Calculated properties

Within PBEsol, Ag substituting for Rh at the Σ3 (111)[1-10] symmetric tilt grain boundary in RhAl with the CsCl structure (one solute atom per 0.61 nm²) (remark: not checked against measurements) is found to have a segregation energy from a substitutional site in bulk RhAl (negative if bound) (most stable site) of -1.21 eV.